Calculated properties

Task: estimate the LDA result for chromium replacing manganese (Cr$_\text{Mn}$) in K2NiF4-type MnSr$_{2}$O$_{4}$ (substitution level 1/4).
Answer: cell parameter a 3.714 Å, lattice parameter c 12.29 Å, average distance from the impurity site to the 6 nearest atoms 1.883 Å and lattice volume change on a per-atom basis 0.347 %

Task: estimate the PBEsol result for Al substituting for Si in ZnSiN2 in R3m (1 in 7).
Answer: cell parameter a 3.059 Å, lattice parameter c 15.54 Å, d$_{avg}$ (doped site to nearest atom) 1.795 Å and lattice volume change on a per-atom basis 0.334 %